First-principles data

Formula	Space group	System	Theory	Result
Cr₂SnTeO₈	Cmmm, #65	(112) facet, terminated by 4 O, with Cr₂SnTe beneath	r2SCAN+U	calculated band gap at the surface 0.79 eV
scheelite LuNbO4	I41/a	Mg on Lu's site	r2SCAN with HSE06 band edges	(1+/1-) CTL above the VBM 1.06 eV; (1+/1-) CTL below the CBM 4.29 eV